We ran DFT-r2SCAN on AgNpTiO6 (space group P-31c, No. 163) and found that its DOS effective mass m_d* of the conduction band is 16 m₀, its conduction band effective density of states N_c at 300 K is 1.7e+21 cm^-3, its ΔE to next CB is 0.00 eV, its effective mass (holes) is 2.7 m₀, its hole density-of-states effective mass is 6.4 m₀ and its valence-band effective DOS at 300 K is 4.1e+20 cm^-3.

When Tl3AsPo3 (space group R3m, No. 160) is calculated with DFT-HSE06, the computed band gap in the presence of spin-orbit coupling is 0.00 eV.

When 2H-niobium diselenide (space group P63/mmc, No. 194) is calculated with r2SCAN+rVV10, the bulk modulus B is 45 GPa. Experimentally, it has a bulk modulus of 41 GPa.

When BaCu4SbAs2 (space group P4/mmm, No. 123) is calculated with DFT-r2SCAN, the ΔH_f is -0.36 eV/atom.

When Fe4CuAl5 (space group P4/mmm, No. 123) is calculated with DFT-r2SCAN, the second-order elastic constant C11 is 183 GPa, the second-order elastic constant C12 is 88.0 GPa, the second-order elastic constant C13 is 82.7 GPa, the second-order elastic constant C33 is 231 GPa, the second-order elastic constant C44 is 119 GPa and the second-order elastic constant C66 is 143 GPa.

We ran DFT-r2SCAN on Sc5SiSe4 (space group I4/m, No. 87) and found that its second-order elastic constant C16 is 14.6 GPa.

We ran DFT-r2SCAN on YbPtIn2 (space group Cmcm) and found that its dip position in the reflection spectrum is 570 nm and its reflectivity at the dip is 49 %.

We ran r2SCAN+U+rVV10 on Ge2VI6 (space group C2/m, No. 12) and found that its electron effective mass m* (in-plane) is 0.45 m₀, its DOS effective mass m_d* of the conduction band is 1.4 m₀, its conduction band effective density of states N_c at 300 K is 4.1e+19 cm^-3, its splitting between the lowest CB and the next like-spin CB is 0.02 eV, its energy of the opposite-spin conduction band minimum above the CBM is 0.02 eV and its effective mass (holes) is 1.3 m₀.

When Ba3RuO6 (space group P21/c) is calculated with DFT-r2SCAN, the avg. spin mag. moment per Ru (own + induced) is 2 Bohr magnetons.

When Ba2Cu2PuS5 (space group C2/m, No. 12) is calculated with r2SCAN shifted to the HSE06 gap, the computed absorption onset relative to the band gap is 0.51 eV, the direct absorption edge (α = 10 μm⁻¹) is 1.47 eV, the optical absorption coefficient for vertical transitions at a wavelength of 589 nm is 16 per μm and the η_max of an ideal 0.5 μm thick solar cell (direct transitions only) is 16.2 %.

We ran r2SCAN + spin-orbit coupling on Ti2Fe3Ge (space group R-3m, No. 166) and found that its spin magnetization is 0.60 T.

We ran r2SCAN+rVV10 on Ti4OTe9I4 (space group C2/c, No. 15) and found that its computed smallest direct band-gap energy E_g,dir is 0.69 eV and its computed band gap in the presence of spin-orbit coupling is 0.48 eV.